Calculated properties

Calculations on an O atom (bonded to 1 In, 1 Ga and 1 Zn; 3.18 Å from the defect) at an O vacancy holding one H (charge -1; as H on metal; the missing O was bonded to 2 In, 1 Ga and 1 Zn; nearest metals In at 1.6 Å, In at 2.0 Å, Zn at 2.2 Å, Ga at 3.3 Å and Ga at 3.4 Å) in a-InGaZnO4 with r²SCAN (remark: such values missed their lab check; a learned potential made the glass; metals trap two of the electrons, and in HSE06 such forms are almost never as stable as charge +1) yield an electric quadrupole coupling constant C_Q of the O-17 nucleus of 5.74 MHz and an electric field gradient asymmetry parameter of 0.29.